According to r2SCAN with a full core hole, an O atom (neighbours In at 2.10 Å (which has 5 O), In at 2.15 Å (6 O), In at 2.17 Å (6 O)) in amorphous In-Ga oxide (In:Ga = 3:1) (defect-free, quenched sample 7, 1 eV broadening, energy scale calibrated to ZnO's measured peak) (remark: such values missed their lab check; a learned potential made the glass) has an oxygen K-edge XAS onset (0.25 Mb cross-section threshold) of 531.18 eV, an O K-edge XAS centroid (528–548 eV) of 538.10 eV, a location of the 1st of 4 maxima in the O K-edge absorption cross-section of 532.7 eV, a photon energy of O K-edge absorption peak 2 of 4 of 536.2 eV, an O K-edge XANES peak position (peak 3 of 4) of 538.6 eV and a X-ray absorption peak energy E$_p$ (O K edge, 4th of 4 peaks) of 542.9 eV. At the r2SCAN meta-GGA level, a free-standing 0.63 nm diameter [100] nanowire of Ru2Al3 (space group I4/mmm) (7 atoms per repeat, as Al4Ru3) (remark: magnetic here, unlike the bulk, perhaps spuriously; its moments gain little, and may vanish with more k-points) shows an electronic density of states at the Fermi energy, N(E$_F$) of 0.620 states/(eV atom). At the optB88-vdW//rev-vdW-DF2 level, NH$_2$(ads) on C$_2$H$_5$-precovered Ru(0001) with a C$_2$H$_5$ areal density of 3.9 × 10^14 cm⁻² (1.02 nm² cell) (remark: the same calculation in rev-vdW-DF2 missed its lab check on clean surfaces) shows a ΔE$_{form}$ (ref. NH$_3$(g) and H$_2$(g)) of -0.55 eV and a change in adsorption energy relative to the clean surface (positive = weaker binding) of 0.19 eV. At the ωB97X-D3(BJ) level, the gas-phase ligand exchange AlH(C2H5)2 + SiH4 → AlH2(C2H5) + SiH3CH2CH3 shows an entropy of the singlet transition state relative to the separated reactants at 298 K and 1 bar of -171.2 J/(mol K) and a zero-point energy correction to the activation enthalpy from separated reactants (singlet pathway) of 14.5 kJ mol⁻¹. At the r2SCAN meta-GGA level, a Zn atom (bonded to 4 O; 3.98 Å from the defect) at an O vacancy holding one H (charge +1; as H on metal; the missing O was bonded to 2 In and 1 Zn; nearest metals Zn at 1.9 Å, In at 2.2 Å, In at 2.6 Å, Zn at 2.7 Å and In at 3.3 Å) in indium zinc oxide (amorphous, 5 In per 1 Zn) (remark: not checked against measurements; a learned potential made the glass; includes a lasting rearrangement of the glass; without the cell's charged background, about 0.2 eV higher per unit of positive charge; with the core hole its sign may differ) shows a Zn 1s XPS binding energy shift (initial-state approximation) referenced to the mean of all Zn sites in the defect-free film of 0.22 eV and an initial-state Zn 1s core-level shift (CLS) from the same atom's binding energy in the pristine structure of 0.03 eV. At the r2SCAN meta-GGA level, an interface-adjacent O vacancy for o-Hf$_{0.5}$Zr$_{0.5}$O$_2$(100) on a-Al$_2$O$_3$ (3.9 Å into the amorphous Al2O3 from interface 2, at a site bonded to 3 Al, Fermi level at the VBM of orthorhombic Hf0.5Zr0.5O2, against O2 molecules) (remark: one site in one model; not converged with the cell's size; not checked against measurements) shows a ΔE$_f$, charge state 0 of 6.70 eV. At the DD-r2SCAN level, the carbon–carbon complex (C$_{B}$–C$_{B}$) in c-boron nitride (in its lowest form at each charge) (remark: not checked against measurements) shows a V$_{rel}$ (q = +1, E$_F$ = VBM) of -0.1 Å³, a defect relaxation volume in charge state +1 at E$_F$ = E$_{CBM}$ of 0.5 Å³, a biaxial strain coefficient of the defect formation energy ((001) plane, tensile positive), lowest value over all orientations, charge state +1, Fermi energy at the valence-band edge of -21 meV/%, a (dE_f/dε_∥)_max over orientations, (001) biaxial strain, tension positive, q = +1, E$_F$ = E$_{VBM}$ of 18 meV/%, a rate of change of the formation energy with uniaxial-stress tensile strain along [110], q = +1, Fermi energy at the valence band edge, lowest value over orientations of -95 meV/% and a formation energy change per unit tensile strain under [110] uniaxial stress, highest value over orientations, q = +1, E$_F$ at the valence band maximum of 81 meV/%. According to r2SCAN meta-GGA, a suspended 1.18 nm diameter [110]-oriented nanowire of cubic OsSi (osmium monosilicide) (space group Pm$\bar{3}$m) (36 atoms per repeat, as Os18Si18) (remark: magnetic here, unlike the bulk, perhaps spuriously; functionals differ widely on its moments; its moments gain little, and may vanish with more k-points) has an electronic density of states at the Fermi energy, N(E$_F$) of 0.538 states/(eV atom). At the TASK on r2SCAN geometries level, GaSb (F-43m) with Te replacing 1.56% of the Sb atoms (2.7×10²⁰ cm⁻³) (periodic array of neutral dopants, at the undoped r2SCAN+rVV10 lattice, no spin-orbit coupling) (remark: the same calculation in HSE06 missed its lab check; the sampled k-points may miss some valleys) shows a blue shift of the absorption edge of the undoped host at the same electron concentration in jellium of 0.459 eV, a conductivity effective mass of the undoped host with an equal electron concentration in jellium of 0.159 m_e and an unscreened plasma frequency of the undoped host with the same number of electrons in a jellium background of 1.54 eV. At the B3LYP-D4/C-PCM with no outer waters level, aqueous [VF(OH)3(H2O)]⁻ (trigonal bipyramidal, triplet) shows an internuclear distance between the most positively charged H and the O bonded to it of 0.971 angstrom, a vibrational ZPE of 169.6 kJ mol⁻¹ and a CN of V of 5. According to ωB97M-V with measured sublimation enthalpies and rev-vdW-DF2's formation energy of the solid, the reaction 2 Ni(CH2CHCH2)Cp(g) + 6 Al(CH3)2Cl(g) → Ni2Al3(s) + 3 Al(CH3)Cl2(g) + 7 C2H2(g) + 11 CH3(g) (remark: this method missed its lab check) has a reaction enthalpy ΔH at T = 298 K of 27.34 eV. At the HSE06 hybrid DFT level, C on O's site next to Mg on Al's site in α-Al2O3 (space group R-3c) (in its lowest form at each charge) (remark: the supercell may bias an open shell's anisotropy; a charge isn't stable at this strain; not checked against measurements) shows a change in defect formation energy at -2% biaxial strain in the (001) plane for charge state 0 of 569 meV.